First-principles data

formula; symmetry; theory; mean nearest-neighbour (NN) distance of barium for a coordination number of 5 [angstrom]
BaSrCa2Zn2N4; Amm2; HSE06 hybrid DFT; 2.694
BaSrZr2O6; Imm2; DFT (PBEsol); 2.748